compound & case & functional & remark & result \\
\hline
non-crystalline In-Zn oxide of metal composition In:Zn = 1:2 & Zn atom (bonded to 4 O; 3.83 Å from the defect) at an O vacancy holding two H (charge 0; as two H on metals; the missing O was bonded to 1 In and 3 Zn; nearest metals Zn at 1.8 Å, In at 1.8 Å, Zn at 2.2 Å, Zn at 2.7 Å and In at 3.2 Å) & DFT (r2SCAN) & not checked against measurements; a learned potential made the glass; with the core hole its sign may differ & initial-state Zn 1s binding-energy shift (relative to its element's mean in the defect-free film) -0.70 eV; initial-state Zn 1s binding-energy shift (relative to the same atom without the defect) -0.35 eV \\
amorphous oxide with a metal composition of In:Ga:Zn = 5:1:6 & Zn atom (neighbours O at 2.00, 2.01, 2.05, 2.16 and 2.17 Å; nearest metal Zn at 2.85 Å), pristine structure from quench run 5 & DFT (r2SCAN) & not checked against measurements; a learned potential made the glass & initial-state Zn 1s binding-energy shift (relative to its element's mean in the defect-free film) -0.27 eV \\
amorphous oxide with a metal composition of In:Ga:Zn = 2:1:3 & Zn atom (bonded to 3 O; 3.27 Å from the defect) at interstitial H (charge +1; as a hydroxyl; nearest metals Ga at 2.4 Å, Zn at 2.6 Å, Zn at 2.7 Å, In at 2.7 Å and Ga at 3.0 Å) & DFT (r2SCAN) & not checked against measurements; a learned potential made the glass; without the cell's charged background, about 0.2 eV higher per unit of positive charge; with the core hole its sign may differ & initial-state Zn 1s binding-energy shift (relative to its element's mean in the defect-free film) 1.08 eV; initial-state Zn 1s binding-energy shift (relative to the same atom without the defect) 0.08 eV \\
non-crystalline Ga-Zn oxide of metal composition Ga:Zn = 1:2 & Zn atom (bonded to 5 O; 3.89 Å from the defect) at an O vacancy holding one H (charge +1; as H on metal; the missing O was bonded to 3 Ga; nearest metals Ga at 1.8 Å, Ga at 1.9 Å, Ga at 2.5 Å, Zn at 3.4 Å and Zn at 3.6 Å) & DFT (r2SCAN) & not checked against measurements; a learned potential made the glass; includes a lasting rearrangement of the glass; without the cell's charged background, about 0.2 eV higher per unit of positive charge; with the core hole its sign may differ & initial-state Zn 1s binding-energy shift (relative to its element's mean in the defect-free film) 0.16 eV; initial-state Zn 1s binding-energy shift (relative to the same atom without the defect) 0.10 eV \\